Sb2S3, 2D slab, uniaxial Δa/a_0 = +0.8%, with a the shortest lattice vector by PBE+D4 => valence band maximum below the vacuum level 5.75 eV
WSeTe, 2D slab, +2.4% equibiaxial in-plane strain by r2SCAN meta-GGA => valence band maximum below the vacuum level 5.10 eV